Calculated properties

Crystal & System & Functional & Remark & Areal density of contacts from the film's Ti to the electrode's V [per nm²] & Shortest length of contacts from the film's Ti to the electrode's V [Å] & Mean length of contacts from the film's Ti to the electrode's V [Å] \\
\hline
shorted MIM structure with VN(001) plates and a (001)-oriented P4mm BaTiO$_{3}$ insulator & 17 cation planes thick, ending in TiO2, rock-salt VN strained to fit the film, abrupt single-domain model, at the interface that the polarization points away from & r2SCAN+rVV10 & not checked against measurements & 25.4 & 2.96 & 2.96 \\